Computed values

GaAs (F-43m) with Zr on 6.25% of the Ga sites (1.4×10²¹ cm⁻³), periodic array of neutral dopants, at the undoped r2SCAN lattice, no spin-orbit coupling | TASK on r2SCAN geometries (remark: not checked against measurements) | mean energy of the second-lowest minority-spin Zr d level in the conduction band (above the valence band edge) 4.75 eV | bottom of the second-lowest minority-spin Zr d level in the conduction band (above the valence band edge) 4.06 eV | top of the second-lowest minority-spin Zr d level in the conduction band (above the valence band edge) 5.18 eV | filling of the second-lowest minority-spin Zr d level in the conduction band 0.0 % | share on Zr of the second-lowest minority-spin Zr d level in the conduction band 33 %